gas-phase dissociative ionization e⁻ + CoCl2(py) → CoCl2⁺ + pyridine + 2 e⁻, py: pyridine
functional: ωB97M-V//ωB97X-D3(BJ)
remark: not checked against measurements
thermodynamic threshold energy at 0 K: 12.12 eV

gaseous W(N2)⁻, quartet, anion of: (dinitrogen)tungsten
functional: ωB97M-V//ωB97X-D3(BJ)
remark: a ground state's spin is unsure; spin-contaminated
sextet–quartet electronic energy gap, E(sextet) − E(quartet): 0.07 eV

reaction CN(g) + e⁻ → N⁺(g) + C⁻(g) + e⁻, parent molecule: cyano radical
functional: r²SCAN-D4//ωB97X-D3(BJ)
remark: not checked against measurements
thermodynamic threshold energy at 0 K: 20.89 eV

the gas-phase dissociative ionization e⁻ + CuCl(vtms) → CuCl⁺ + SiMe3(vinyl) + 2 e⁻, vtms: vinyltrimethylsilane
functional: B2GP-PLYP-D3(BJ)//ωB97X-D3(BJ)
remark: not checked against measurements
thermodynamic threshold energy at 0 K: 12.08 eV

hydroxylated α-Al2O3(0001) surface with 15.3 bridging OH groups per nm², band of the antisymmetric deformation of CH3 bonded to O (6 modes per cell) at the reacting site after the step O-H* + Hf(OMe)4 → O-Hf(OMe)3* + MeOH, cell covering 1.4 square nanometres
functional: r²SCAN+rVV10
remark: not checked against measurements; the product may have lower forms
per-cell infrared absorption intensity for light polarized normal to the surface: 5.3 km/mol

monoclinic IGZO (No. 10), H-vacancy pair (H_{i}–V_{O}), ordered cation arrangement, at the O site with 3 In and 1 Zn nearest neighbours, mean distance 2.12 Å, net magnetization 1 μB in charge state +2 and 0 μB in charge state +1, metastable structure in charge state +1
functional: r²SCAN + one-dimensional multiphonon theory with HSE06 coupling
remark: one charge is never the lowest (negative U); the pair isn't bound at some charges; one vibration describes it poorly; from an extrapolated curve; such values missed their lab check badly, and real capture can be far faster
direct MPE hole capture cross section at room temperature (initial charge +1): 3.4e-20 cm²

In-Ga-Zn oxide (amorphous, 1:3:2 metal atomic ratio), O atom (bonded to 1 Ga and 2 Zn; 2.60 Å from the defect) at interstitial H (charge -1; as H on metal; nearest metals In at 1.7 Å, Zn at 1.9 Å, Ga at 2.3 Å, Ga at 2.9 Å and In at 3.3 Å)
functional: LAK on r²SCAN geometries
remark: such values missed their lab check; a learned potential made the glass; usually not the lowest form at this charge
¹⁷O quadrupole coupling constant (C_Q): 3.63 MHz

a-In-Ga-O (cation ratio In:Ga = 1:2), Ga atom (neighbours O at 1.91, 1.92, 1.94, 1.95 and 1.99 Å; nearest metal Ga at 2.92 Å; 2.41 Å from the defect) at interstitial H (charge +1; as a hydroxyl; nearest metals Ga at 2.4 Å, Ga at 2.4 Å, Ga at 2.7 Å, Ga at 2.8 Å and Ga at 3.0 Å)
functional: HSE06 ΔSCF on r²SCAN geometries
remark: not checked against measurements; a learned potential made the glass; includes a lasting rearrangement of the glass; without the cell's charged background, about 0.2 eV higher per unit of positive charge
Ga 2p core-level shift (CLS) from the mean Ga binding energy in the pristine film: -0.17 eV